Simulation summary

formula & case & method & remark & result \\
\hline
O vacancy with 2 N in place of 2 O beside it near the interface of SiO2 on the polar faces of GaN & 0.7 Å into the amorphous SiO2 from interface 1, the Ga face, (0001), of GaN against SiO2 & r²SCAN & one site in one model; a metastable level in HSE06; involves a charge at which two N have bonded as N2 or its anion; the defect moves or rebonds away from this site; includes a wider rearrangement of the stack; its depth differs with its charge; the same calculation in HSE06 missed its lab check & (+3/+2) charge transition level above the VBM of GaN 0.70 eV \\
interstitial H near the Si$_{3}$N$_{4}$/GaN interfaces on both polar faces & 1.0 Å into the amorphous Si3N4 from interface 1, the Ga face, (0001), of GaN against Si3N4, bonded to 1 N at charge +1, bonded to 1 Si at charge -1 & HISS & one site in one model; a metastable level in HSE06; the defect moves or rebonds away from this site; the same calculation in HSE06 missed its lab check & (0/-1) charge transition level above the VBM of GaN 1.72 eV \\